Calculated properties

crystal, symmetry, case, theory, remark, result
WF3 + F⁺ + 2e⁻ channel in the electron ionization of gas-phase WF4, -, -, B2GP-PLYP-D3(BJ)//ωB97X-D3(BJ), not checked against measurements; a ground state's spin is unsure, thermochemical threshold energy at 0 K 22.84 eV
interstitial hydrogen near the interface between SiO2 and Si(110), -, "amorphous SiO2 layer, 5.2 Å away from interface 2, bonded to 1 oxygen when the charge is +1 and to 1 silicon when it is -1", HSE06 hybrid DFT, one site in one model, "net spin moment (charge state +1) 0.00 μB; length of the H atom's shortest bond, to O (charge state +1) 0.989 Å; intrinsic atomic orbital (IAO) charge of the H atom (charge state +1) 0.44 e"
the Al vacancy on Al-terminated D023 Al3Zr(101), -, "ideal cut, lowest-energy termination", RPBE, the same calculation in r2SCAN missed its lab check on pure metals' adatoms; a lower path may exist, "migration barrier (across [010]) 2.39 eV; activation energy of diffusion, formation plus migration (across [010], stoichiometric crystal at 300 °C) 2.73 eV"
gas-phase reaction Cd(OEt)2 → Cd(OH)(OEt) + C2H4, -, -, transition-state theory on CCSD(T)//PBE0-D3(BJ), not checked against measurements, log10 of the high-pressure rate constant in s⁻¹ (200 °C) -13.2; log10 of the high-pressure rate constant in s⁻¹ (300 °C) -8.4; log10 of the high-pressure rate constant in s⁻¹ (400 °C) -5.1
clean W(110), -, "surface W atom (bonded to 10 W, and to O of the adsorbate; level with the adsorbate-free surface's top heavy atom; one of 3 alike) beside intact adsorbed HCOOH, areal coverage of 0.88 per square nanometer", r2SCAN ΔSCF on r2SCAN+rVV10 geometries, "its lab check passed, but had no case like this", "core-level W 4f7/2 binding energy (from the Fermi level, calibrated to one measured line) 31.38 eV; core-level W 4f7/2 binding-energy shift (relative to the substrate's own line) -0.01 eV; initial-state part of the W 4f7/2 shift (relative to the substrate's own line) 0.17 eV; final-state (screening) part of the W 4f7/2 shift (relative to the substrate's own line) -0.18 eV"
monoclinic gallium oxide, -, "Be(Ga) center, Ga site (4 × O, 1.84–1.87 Å), q = -1", r2SCAN meta-GGA, -, Bader charge of O (mean over 2 atoms 1.6 Å from the defect's centre) -1.40 e; Bader charge of O (one atom 1.7 Å from the defect's centre) -1.42 e; Bader charge of O (one atom 1.8 Å from the defect's centre) -1.39 e; Bader charge of Ga (mean over 2 atoms 2.9 Å from the defect's centre) 1.90 e; Bader charge of Ga (mean over 4 atoms 3.2 Å from the defect's centre) 1.98 e; Bader charge of Ga (one atom 3.3 Å from the defect's centre) 1.99 e
a 5-layer stack of WS2 in AbA CaC AcA BaB AbA stacking, -, "sites lettered from the bottom, anions in capitals", r2SCAN+rVV10, -, lattice constant (fixed at the lone layer's) 3.173 Å
Si substituting for Sc at the Σ11 (113)[1-10] symmetric tilt grain boundary in L12 Al3Sc, -, one solute atom per 1.11 nm², r2SCAN meta-GGA, not checked against measurements, Rice-Wang change in the work of separation per solute atom (negative if embrittling) (solute at its most stable site on either fracture surface) -0.14 eV; change in the work of separation per area (solute at its most stable site on either fracture surface) -0.02 J/m²; free-surface segregation energy from a substitutional site in bulk Al3Sc (negative if bound) (solute at its most stable site on either fracture surface) -1.50 eV
reaction Ta(N(CH3)2)5* → Ta(CH3NCH2)(N(CH3)2)4* + H* on Al-terminated Al3Ta(110), -, -, RPBE//rev-vdW-DF2, "the barrier may be too low, as DFT didn't follow the whole path", energy of the transition state relative to the gas-phase reactant 1.60 eV
IrHF + F⁺ + 2e⁻ channel in the electron ionization of gas-phase IrHF2, -, -, B2GP-PLYP-D3(BJ)//ωB97X-D3(BJ), not checked against measurements; a ground state's spin is unsure, thermochemical threshold energy at 0 K 22.09 eV
zinc-blende GaAs, F-43m, "vacancy of As next to a vacancy of Ga, charge -1, spin 1/2, about Cs symmetry, nucleus: Ga with 3 As at 2.40 to 2.41 Å, 4.24 Å from the atom with the most spin, mean of 2 alike", r2SCAN on HSE06 geometries, this charge is never the stable one, net spin on the atom (in its Voronoi cell) 0.088 electrons
uncovered (111) face of CoSi2 with a terminal silicon–cobalt–silicon trilayer, -, "Cl atom (in Cl5Si2; bonded to Si; one of 5 alike) of reacted Si2Cl6 (split into Cl5Si2 (on Co) and Cl (on Co and Si)), areal coverage of 0.91 per square nanometer", r2SCAN on r2SCAN+rVV10 geometries, "other products may be lower; a charge-transfer final state, so the main line may lie higher", "Bader charge of Cl (with the core hole, counting its charge) -0.03 e; adsorbate's gain of Bader electrons with the core hole (which overstates the charge transfer) 0.57"
amorphous In-Zn oxide (In:Zn = 2:1), -, "O atom (bonded to 1 In and 3 Zn; 3.22 Å from the defect) at an O vacancy (charge +2; the missing O was bonded to 3 In and 1 Zn; nearest metals In at 2.1 Å, In at 2.2 Å, Zn at 2.3 Å, In at 2.7 Å and Zn at 3.2 Å)", r2SCAN meta-GGA, "such values missed their lab check; a learned potential made the glass; includes a lasting rearrangement of the glass; the sign means little, as η is near 1", quadrupole coupling C_Q of ¹⁷O -2.12 MHz; field-gradient asymmetry η 0.97
gas-phase reaction La(NEt2)3 + H2O → La(NEt2)2(OH) + HNEt2, -, -, ωB97M(2)//PBE0-D3(BJ), not checked against measurements, reaction enthalpy at 298 K -71.2 kJ/mol
3C-silicon carbide, -, "Ga(C) center, charge state +2, 3 unpaired electrons, free-carrier scattering neglected, defect concentration 1 × 10²⁰ cm⁻³, T = 300 K, RTA", PBEsol (partly with r2SCAN force constants) + T-matrix and Boltzmann transport, "the same calculation in r2SCAN missed its lab check on dopants that give free carriers; the defect's scattering is probably a little low; leaves out scattering by the defect's spin or reorientation; may not be converged in the phonon mesh; from a small supercell, whose images affect the defect strongly", phonon frequency (below which 50% of the heat is carried) 2.5 THz; phonon mean free path (below which 50% of the heat is carried) 1000 nm
BH2Cl adsorbed on the Ni (111) facet, -, -, optB88-vdW//rev-vdW-DF2, the same calculation in rev-vdW-DF2 missed its lab check on binding energies, harmonic free energy of adsorption at 10 Pa (200 °C) -0.51 eV; harmonic free energy of adsorption at 10 Pa (300 °C) -0.25 eV; harmonic free energy of adsorption at 10 Pa (400 °C) 0.00 eV
gallium nitride, "P63mc, No. 186", "interstitial F at the core of the pure screw threading dislocation with b = [0001], [0001] Burgers vector, [0001] line, energetically preferred core among those found, defect–defect distance along the line 10.4 Å", dielectric-dependent r2SCAN hybrid on r2SCAN geometries, "the same calculation in r2SCAN missed its lab check in Si; the core shifts or is rebuilt, so it depends on the defects' spacing", "binding energy to the dislocation (positive if they attract, Fermi level at mid-gap, charge +1 at the core and -1 in the bulk) 2.98 eV"
reaction CH2CH* + O* → C2H2* + OH* on the Pt(111) surface, -, -, rev-vdW-DF2, -, C-H distance in the transition state (breaking bond) 1.34 Å; H-O distance in the transition state (forming bond) 1.30 Å; magnitude of the transition state's imaginary frequency (rigid slab) 1426 cm-1; net Bader charge on the adsorbate in the transition state -0.59 e; zero-point correction to the forward barrier -0.16 eV
amorphous Ga-Zn oxide (Ga:Zn = 2:1), -, "Zn atom (neighbours O at 1.89, 1.95, 1.97 and 2.01 Å; nearest metal Zn at 3.01 Å; 4.72 Å from the defect) at an O vacancy holding one H (charge 0; as H on metal; the missing O was bonded to 3 Ga; nearest metals Ga at 1.7 Å, Ga at 1.9 Å, Ga at 2.2 Å, Zn at 3.1 Å and Ga at 3.1 Å)", LAK on r2SCAN geometries, a learned potential made the glass; this form is never the stable one in HSE06, net s spin on the atom (in its PAW sphere) 0.003 electrons; net p spin on the atom (in its PAW sphere) 0.003 electrons; net d spin on the atom (in its PAW sphere) 0.003 electrons
dmbd adsorbed on Ru(10-15), -, "dmbd: 2,3-dimethylbutadiene", detailed balance with unit sticking on optB88-vdW//rev-vdW-DF2, the same calculation in rev-vdW-DF2 missed its lab check on binding energies, log10 of the desorption rate constant in s⁻¹ (200 °C) -14.8; log10 of the desorption rate constant in s⁻¹ (300 °C) -9.1; log10 of the desorption rate constant in s⁻¹ (400 °C) -5.1
"on Co(0001), the step SiHOC(CH3)(CHC(CH3)(O))(a) → acac(a) + SiH(a)", -, acac: acetylacetonate, rev-vdW-DF2, this method missed its lab check, activation barrier from the adsorbed reactant 0.67 eV
hydroxylated m-ZrO2(-111) with 4.5 × 10¹⁴ bridging OH/cm², -, "reaction O-H* + Ru(EtCp)2 → O-Ru(EtCp)* + EtCpH (Ru(EtCp)2 = bis(ethylcyclopentadienyl)ruthenium), surface cell area 1.33 nm²", r2SCAN+rVV10, -, zero-point correction to the transition-state energy (relative to the separated reactants) -0.03 eV
reorganized amorphous HfO2 surface with fluorine after HF adsorption to a coverage of 3.3 nm⁻², -, 1.20 nm² supercell, r2SCAN+rVV10, "a rebuilt layer, which a real surface needn't reach; one patch of a glass that a learned potential made", mean Bader charge before the modification (lifted surface O bonded to 2 H of the added atoms) -1.28 e; mean Bader charge after the modification (lifted surface O bonded to 2 H of the added atoms) -1.23 e; mean length of the intact back bonds to Hf before the modification (lifted surface O bonded to 2 H of the added atoms) 1.955 Å; mean length of the intact back bonds to Hf after the modification (lifted surface O bonded to 2 H of the added atoms) 2.198 Å
Kr + Ir system (two neutral atoms in free space), -, "lowest-energy state found, with respect to the isolated atoms", scalar-relativistic r2SCAN, not checked against measurements, interaction energy (0.35 Å apart) 9438.2 eV; interaction energy (0.4 Å apart) 6492.1 eV; interaction energy (0.45 Å apart) 4577.9 eV; interaction energy (0.5 Å apart) 3256.8 eV; interaction energy (0.6 Å apart) 1715.9 eV; interaction energy (0.7 Å apart) 979.7 eV
bare Mo(110), -, "C atom (bonded to 3 H and C; one of 4 alike) of intact adsorbed SiH3(NiPr2), coverage 0.89 per nm²", r2SCAN+rVV10, "at best metastable, as a reacted form is lower", bond length C-H 1.09 Å; bond length C-C 1.52 Å; height above the adsorbate-free surface's top heavy atom 3.7 Å
reaction Mo((CH3)3CNH)((CH3)3CN)(NH3)* → Mo((CH3)3CN)2(NH3)* + H* on Mo/N-terminated β-Mo2N(001), -, -, optB88-vdW//rev-vdW-DF2, "the same calculation in rev-vdW-DF2 missed its lab check; the program warned about an electronic state; the barrier may be too low, as DFT didn't follow the whole path", activation barrier from the adsorbed reactant 1.07 eV
Lu3Ni2Ge3, "Cmcm, No. 63", "relaxed using the r2SCAN functional, a the shortest axis and c the longest", PBEsol + Boltzmann transport with a constant mean free path, the same calculation in r2SCAN missed its lab check; so anisotropic that a polycrystal's value can lie far from the mean, ordinary weak-field Hall coefficient at 295 K (negative if electron-like) (field along a) -2.82 ×10⁻¹⁰ m³/C; ordinary weak-field Hall coefficient at 295 K (negative if electron-like) (field along b) 6.68 ×10⁻¹⁰ m³/C; ordinary weak-field Hall coefficient at 295 K (negative if electron-like) (field along c) 9.71 ×10⁻¹⁰ m³/C; ordinary weak-field Hall coefficient at 295 K (negative if electron-like) (averaged over directions) 4.53 ×10⁻¹⁰ m³/C
α-Al2O3, R-3c, "interstitial O next to interstitial O, charge -1, spin 1/2, about C1 symmetry, nucleus: Al with 7 O at 1.89 to 2.17 Å, 1.91 Å from the atom with the most spin", r2SCAN on HSE06 geometries, this charge is never the stable one, quadrupole coupling eQVzz/h of ²⁷Al 3.52 MHz; net spin on the atom (in its Voronoi cell) -0.006 electrons
a-InGaZnO (In:Ga:Zn = 4:2:3), -, "O atom (bonded to 2 In and 1 Zn; 3.53 Å from the defect) at an O vacancy (charge +2; the missing O was bonded to 2 In and 1 Zn; nearest metals Zn at 2.0 Å, In at 2.4 Å, In at 2.6 Å, In at 3.1 Å and Zn at 3.1 Å)", r2SCAN meta-GGA, such values missed their lab check; a learned potential made the glass, quadrupole coupling C_Q of ¹⁷O 4.38 MHz; field-gradient asymmetry η 0.47
[CdCl2(H2O)4] in aqueous solution, -, singlet octahedral complex, ωB97M-V/SMD//B3LYP-D4 with no outer waters, -, intrinsic atomic orbital charge on Cd 1.49 e; mean intrinsic atomic orbital charge per Cl ligand -0.83 e; mean intrinsic atomic orbital charge per water ligand 0.04 e; intrinsic atomic orbital charge on the most positive H 0.424 e
gas-phase DEA channel GeH2(OH2) + e⁻ → GeH(OH2)⁻ (as loosely bound fragments) + H, -, -, PBE0-D3(BJ)//ωB97X-D3(BJ), not checked against measurements, thermochemical threshold energy at 0 K 1.70 eV
"aqueous conversion of [In(C6H8N3O2)(H2O)3]²⁺ (octahedral, singlet, ligand bound by 1 amine N, 1 carboxyl O and 1 ring N, protonated at ring N) to [In(C6H8N3O2)(H2O)4]²⁺ (pentagonal bipyramidal, singlet, ligand bound by 1 amine N, 1 carboxyl O and 1 ring N, protonated at ring N)", -, "balanced by liquid water; ligand, in any protonation state: L-histidinate", PBE0-D3(BJ)/SMD//B3LYP-D4 with no outer waters, not checked against measurements, standard Gibbs energy change at 25 °C 18.6 kJ/mol